{"formula": "ZnCu4Pd", "sg": "C2/m", "xc": "DFT (r2SCAN)", "absorption cross section per unit volume of a small sphere in water from 400 to 700 nm [μm²/μm³]": 24, "absorption cross section per unit volume of a small sphere in water from 700 to 1350 nm [μm²/μm³]": 2.7}
{"formula": "BiSr4NTe", "sg": "I4mm", "xc": "hybrid DFT (HSE06)", "calculated minimum vertical gap between the valence and conduction bands [eV]": 1.60, "calculated E_g^SOC [eV]": 0.94, "calculated minimum direct band gap with spin-orbit coupling [eV]": 1.16}
{"formula": "BiYSiO5", "sg": "Pbca", "xc": "DFT (r2SCAN)", "E_above_hull [meV per atom]": 0.0, "atomization energy per atom [eV/atom]": 6.00, "density ρ [g/cc]": 6.31, "ΔH_f (incl. SOC) [eV/atom]": -2.786}
{"formula": "GaIn2Ba2", "sg": "C2/m", "xc": "DFT (r2SCAN)", "Ga 4s PDOS per atom integrated over occupied states": 1.2, "centre of gravity of the occupied Ga 4s states with respect to the Fermi energy [eV]": -6.09, "Ga 4p PDOS per atom integrated over occupied states": 2.6, "centre of gravity of the occupied Ga 4p states with respect to the Fermi energy [eV]": -1.84}